When atomic Al adsorbed on Al/Rh-terminated RhAl(110) precovered with 5.9 Al(CH3) per nm² (1.01 nm² cell) is calculated with rev-vdW-DF2, the shortest Al_ads–Al_surf distance is 2.58 Å and the shortest interfacial Al–Rh bond, adsorbate Al to surface Rh is 2.61 Å.
We ran LDA on Pca2₁ HfO2 with La on 6.25% and V on 6.25% of the cation sites (stress-free, one quasi-random Hf28La2V2O64 cell) (remark: not checked against measurements) and found that its unit-cell dimension a is 5.229 Å, its b-axis lattice constant is 5.000 Å and its c-axis length is 5.038 Å.
When a shorted capacitor of polar (Pca21) Hf0.5Zr0.5O2 (001) between Ti-ended TiN(111) electrodes (8 cation planes thick, ordered alloy, rock-salt TiN strained to fit the film, abrupt single-domain model, polarization counted from cubic fluorite, with Mo in place of the metal of the electrode's first plane at its top interface, polarized toward the top interface) is calculated with RPBE on r2SCAN+rVV10 geometries (remark: not checked against measurements), the electric field across the film thickness (negative when opposing the polarisation) is 5.2 MV/cm.
We ran LAK on r2SCAN geometries on an O atom (bonded to 3 Ga; 2.37 Å from the defect) at an O vacancy holding two H (charge 0; as two H on metals; the missing O was bonded to 2 Ga and 1 Zn; nearest metals Ga at 1.8 Å, Ga at 2.4 Å, Zn at 2.6 Å, Ga at 3.0 Å and Ga at 3.6 Å) in amorphous multicomponent oxide with In, Ga and Zn cations in a mole ratio of 1:4:1 (remark: such values missed their lab check; a learned potential made the glass; includes a lasting rearrangement of the glass) and found that its ¹⁷O quadrupole coupling constant (C_Q) is 6.26 MHz.
When Be on Ga's site next to In on Ga's site in β-Ga2O3 (C2/m) (charge +1, spin 1, on the Ga site with 4 O at a mean 1.84 Å and the Ga site with 6 O at a mean 2.00 Å, about C1 symmetry, nucleus: O with 3 Ga at 1.87 to 2.00 Å, 4.55 Å from the atom with the most spin) is calculated with DD-PBE0 on HSE06 geometries, the isotropic part of the ¹⁷O hyperfine tensor is -25.9 MHz, the axial component of the ¹⁷O hyperfine tensor, (A∥ − A_iso)/2 is -19.0 MHz, the C_Q(¹⁷O) is 1.50 MHz and the integrated spin magnetization in the atom's Voronoi volume is 0.222 electrons.
We ran ωB97M-V//r2SCAN+rVV10 on SiH3/Si(111):H, with each top-layer Si bonded to a single H (coverage 0.87 per nm², reacted: SiH4 (with H from the surface, unbound)) (remark: not checked against measurements; other products may be lower) and found that its reactive adsorption energy relative to the gas-phase molecule (negative = exothermic) is -0.70 eV.
We ran r2SCAN+rVV10 on Pt(MeCp)Me3 adsorbed on bare rutile TiO2(110) (coverage 0.87 per nm², intact) (remark: not checked against measurements; depends on the slab's thickness) and found that its electronic adsorption energy ΔE_ads, exothermic negative is -1.18 eV.
When the reaction Ni(dmap)2* → Ni(CH3N(CH3)CH2C(CH3)O)(dmap)* + H* on Al/Ni-terminated NiAl(110) precovered with 4.9 Al(CH3) per nm² (1.64 nm² cell, dmap: 1-dimethylamino-2-propoxide) is calculated with r2SCAN+rVV10//rev-vdW-DF2 (remark: the same calculation in rev-vdW-DF2 missed its lab check on clean surfaces' barriers; the barrier may be too high, as the path starts above the reactants' lowest state; any barrier to entering the layer is left out), the transition-state energy referenced to the vapor-phase reactant is -0.14 eV.
When an O atom (bonded to 2 Ga and 1 Zn; 3.70 Å from the defect) at interstitial H (charge -1; as a hydroxyl; nearest metals Ga at 2.4 Å, Zn at 2.4 Å, Zn at 2.5 Å, Ga at 3.0 Å and Ga at 3.4 Å) in amorphous ternary oxide containing gallium and zinc in a mole ratio of 2 to 1 is calculated with r2SCAN (remark: such values missed their lab check; a learned potential made the glass; metals trap two of the electrons; includes a lasting rearrangement of the glass), the ¹⁷O quadrupole coupling constant (C_Q) is 4.50 MHz and the asymmetry η_Q of the quadrupole coupling tensor is 0.40.
When solid Ti(C9H19O4Si2)2(OSiMe3)2 (C9H19O4Si2 has SMILES C[Si](C)(C)OC(=O)C=C([O-])O[Si](C)(C)C) (molecular crystal, space group C2/c, 2 formula units per primitive cell, hypothetical packing copied from the Zr analogue) is calculated with r2SCAN-D4//rev-vdW-DF2 (remark: the same calculation in rev-vdW-DF2 missed its lab check on differences between like compounds), the energy of sublimation in the static-lattice approximation is 121.1 kJ mol⁻¹, the enthalpy of sublimation at 298 K is 117.1 kJ mol⁻¹ and the dispersion component (D4) of the static energy of sublimation is 98.4 kJ mol⁻¹.
We ran r2SCAN with half a core hole on an O atom (neighbours Ga at 1.84 Å (which has 4 O), Ga at 1.88 Å (3 O), In at 2.17 Å (6 O); 2.49 Å from the defect) at an O vacancy (charge 0; the missing O was bonded to 1 In and 2 Ga; nearest metals Ga at 1.5 Å, In at 1.6 Å, Ga at 2.6 Å, Ga at 3.3 Å and In at 3.4 Å) in amorphous ternary oxide containing indium and gallium in a mole ratio of 1 to 1 (remark: such values missed their lab check; a learned potential made the glass) and found that its O K-edge absorption onset shift relative to the same atom without the defect is -0.34 eV and its shift in the center of gravity of the O K-edge absorption relative to the same atom without the defect is -0.30 eV.
We ran HSE06 at r2SCAN's lattice on Al on Zr's site next to Si on Zr's site in monoclinic ZrO2 (P21/c) (charge -1, C1 symmetry, local vibrational mode: the highest of 3) (remark: its lab check passed, but had no case like this) and found that its ω_harm (72-site cell, 1 k-point) is 905 1/cm.